Calculated properties

Crystal & Space group & Case & Method & Result \\
\hline
Ba6Ni5O15 & R32 & at 9 GPa & mBJ & maximum atom-resolved spin moment 1.784 μB \\
Co2PtPd & P4/nmm & - & PET-OMat-S (machine-learned potential) & K$_{0}$ 168 GPa \\
Mg$_{2}$SnCdSe$_{4}$ & C2/m & - & B3LYP & calculated smallest direct gap 2.540 eV \\
HgCdSeTe & P3m1 & +2.4% uniaxial deformation along [1$\bar{1}$00], cell otherwise fixed & SOGGA & E$_{strained}$ − E$_{unstrained}$ 3.156 meV atom⁻¹; uniaxial stress σ (positive in tension) 1.498 GPa \\
K2AuLiTe2 & C2/m & - & PBEsol & cell volume per atom 36.1 A^3/atom \\
RhCu$_{3}$Ag$_{2}$ & Amm2 & - & r²SCAN & ΔH$_{f}$ 0.14 eV atom⁻¹ \\
HfWMn$_{4}$ & P$\bar{3}$m1 & - & PBEsol & calculated energy gap 0.00 eV \\
Fe$_{2}$CoAlC & P4/mmm & at 1.5 GPa & rev-vdW-DF2+SOC & average DOS within approximately ±0.2 eV of the Fermi level 0.968 states/eV per atom; maximum atom-resolved spin moment 0.656 μB; max. abs. orbital moment on a single atom 0.009 μB \\
FePt$_{6}$Ni & P4/mmm & - & EAM (force field) & cell volume per atom 13.9 A^3/atom \\
AsTe & Fm$\bar{3}$m & +0.5% [001] uniaxial strain & r²SCAN & cell volume per atom 25.8 A^3/atom \\
Pt$_{2}$Si (diplatinum silicide) & I4/mmm & - & rSCAN & average DOS within approximately ±0.2 eV of the Fermi level 0.237 states/eV per atom; average electron speed at the Fermi level 11.11 10⁵ m/s \\
Ti3HfCN3 & P4/mmm & +4.5% uniaxial strain along [110], other dimensions held & r2SCAN+SOC & average DOS within approximately ±0.2 eV of the Fermi level 0.404 states/eV per atom \\
Sr$_{2}$AsCl & R$\bar{3}$m & - & LDA & cell volume per atom 28.5 A^3/atom \\
Pd$_{2}$CuGa & P4/mmm & - & PBEsol & cell volume per atom 13.5 A^3/atom \\
TiCoNi$_{2}$Al$_{4}$ & P4/mmm & - & MS-B86bl & average DOS within approximately ±0.2 eV of the Fermi level 0.517 states/eV per atom \\
Pb3CdSe4 & P4/mmm & -2% biaxial strain in the (100) plane & r²SCAN & lattice parameter c 11.85 angstrom; crystal density 7.958 g/cc; average distance from each atom to its closest neighbor 2.882 angstrom; shortest Cd–neighbor distance in the first coordination shell 2.777 angstrom; longest Cd bond length in the first coordination shell 3.042 angstrom; strain perpendicular to the (100) plane 1.618 % \\